DFT results

- ordered AgGa₀.₅Al₀.₅O₂(1 1 -1) (space group P2/m, No. 10): r²SCAN surface energy per unit area 0.89 J/m^2
- InZnON(0 1 0) (space group Pca2₁, No. 29): r²SCAN+rVV10 surface energy per unit area 1.10 J/m^2
- ordered CuGaTe₁.₅Se₀.₅(2 1 0) (space group C2, No. 5): r²SCAN+rVV10 surface energy per unit area 0.55 J/m^2
- calcium indium sulfide (CaIn₂S₄) (space group Imma, No. 74), (2 1 1) surface plane: r²SCAN surface energy per unit area 0.45 J/m^2
- CaSbS₂Br(2 0 1) (space group Pnma, No. 62): r²SCAN+rVV10 (remark: perhaps lowered by a distortion) surface energy per unit area 0.36 J/m^2
- titanium zinc oxide (Ti₄Zn₂O) (space group C2/m, No. 12), (3 1 -1) surface plane: GGA-PBEsol surface energy per unit area 1.85 J/m^2
- ordered CeSe₀.₅S₀.₅(1 1 0) (space group P4/mmm, No. 123): r²SCAN+rVV10 surface energy per unit area 0.77 J/m^2
- intermetallic TbPt₂Cu₃(11-20) (space group P6/mmm, No. 191): r²SCAN surface energy per unit area 1.66 J/m^2
- mercury cadmium beryllium oxide (Hg₁₂Cd₁₁BeO₂₄) (space group C2/m, No. 12), (1 1 -1) surface plane: r²SCAN (remark: perhaps lowered by a distortion) surface energy per unit area 0.52 J/m^2
- ordered Cd₀.₁₂₅Zn₀.₈₇₅SnAs₂(1 0 5) (space group I-4, No. 82): r²SCAN surface energy per unit area 0.74 J/m^2
- HgAg₂GeTeSe₃(1 0 1) (space group P1, No. 1): r²SCAN surface energy per unit area 0.21 J/m^2
- PdAu2Te6 (space group P-31m), (10-11) surface: r²SCAN+rVV10 surface energy per unit area 0.51 J/m^2
- molybdenum rhodium phosphide (MoRhP) (space group Pnma, No. 62), (2 1 0) surface plane: r²SCAN surface energy per unit area 1.92 J/m^2
- zirconium nitride (Zr₅N₂) (space group C2/c, No. 15), (7 1 -1) surface plane: GGA-PBEsol surface energy per unit area 2.14 J/m^2
- MgBeSn2P4 (space group I-4), (211) surface: r²SCAN surface energy per unit area 0.89 J/m^2
- intermetallic Ag₅Au₂Al(0 2 1) (space group Pbam, No. 55): r²SCAN surface energy per unit area 1.04 J/m^2